formula & space group & case & method & remark & result \\
\hline
Cr$_4$Si$_2$O$_7$Cl$_2$ & Pc & - & r²SCAN+U & - & average partial charge on chromium by Bader partitioning 1.47 e; average partial charge on silicon by Bader partitioning 3.33 e; average partial charge on oxygen by Bader partitioning -1.57 e; average partial charge on chlorine by Bader partitioning -0.76 e \\
NdScSb & I4/mmm & antimony-121 Mössbauer spectra & r²SCAN+rVV10 & - & Sb isomer shift relative to InSb 1.85 mm/s; Sb quadrupole coupling constant -0.17 mm/s; EFG V$_{zz}$ (Sb) 0.39 ×10²¹ V/m²; asymmetry parameter η of the Sb EFG tensor 0.00 \\
La3Y & Cmmm & - & r²SCAN & - & free-carrier plasma frequency 3.61 eV; Fermi velocity v$_F$ (rms) 3.44 ×10⁵ m/s; figure of merit ρ$_{0λ}$ 14.0 ×10⁻¹⁶ Ω m²; lowest Drude plasma frequency 3.38 eV; maximum plasma frequency 3.87 eV; product of resistivity and electron mean free path along the most favourable axis 12.7 ×10⁻¹⁶ Ω m² \\
KNpVCl$_6$ & P$\bar{3}$1c & - & r²SCAN+U & - & magnetization 0.30 T \\
HfPdAs$_2$ & P4/nmm & - & r²SCAN & - & avg. Bader vol. (Hf) 13.7 Å³; avg. Bader vol. (Pd) 16.0 Å³; avg. Bader vol. (As) 19.8 Å³ \\
KLaCdCl$_6$ & P$\bar{3}$1c & - & r²SCAN+rVV10 & - & convex hull distance ΔE$_{hull}$ 82 meV/atom; E$_{coh}$ 3.80 eV per atom; crystal density 3.00 g cm⁻³ \\
Ti$_3$Bi & P2$_1$/m & - & r²SCAN & - & avg. Bader vol. (Ti) 15.3 Å³; avg. Bader vol. (Bi) 29.7 Å³ \\
La$_2$Cu$_4$ZnGe$_3$ & P$\bar{4}$m2 & - & r²SCAN & - & number of 3d electrons per zinc atom in filled states 10; occupied Zn 3d band center relative to the Fermi level -7.40 eV; number of 4s electrons per germanium atom in filled states 1.5; occupied Ge 4s band center relative to the Fermi level -8.74 eV; number of 4p electrons per germanium atom in filled states 3.3; occupied Ge 4p band center relative to the Fermi level -2.84 eV \\
Ba$_2$NpMoO$_6$ & I4/m & - & r²SCAN+U & - & V/N 15.2 Å^3/atom \\
TiTaZn$_2$ & P4/mmm & - & r²SCAN & - & heat of formation -0.15 eV per atom \\
SrV$_2$O$_4$ & Pmmn & - & r²SCAN+U & - & hole eff. mass (c direction) 2.0 m_e; m$_h$* along a 3.3 m_e \\
TaNb$_2$W$_2$ & Cmcm & - & r²SCAN & - & density of states at the Fermi level 0.87 per eV per atom \\
Ru$_5$Zn$_2$B$_4$ & Pbam & - & r²SCAN & - & Fermi-level DOS projected onto Ru 4d orbitals (per eV per Ru atom) 0.70; Fermi-level DOS projected onto Zn 3d orbitals (per eV per Zn atom) 0.033; Fermi-level DOS projected onto B 2p orbitals (per eV per B atom) 0.081 \\
Sr$_2$ZnRhO$_6$ & Fm$\bar{3}$m & - & r²SCAN & - & total magnetic moment per atom 0.00 μ_B/atom \\
Co$_6$(P$_3$O$_{10}$)(P$_2$O$_7$)$_2$ & P2$_1$/m & - & r²SCAN+U & - & V/N 11.5 Å^3/atom \\
DyCo2B2 & I4/mmm, no. 139 & - & r²SCAN & 4f levels left out & calculated band gap E$_g$ 0.00 eV \\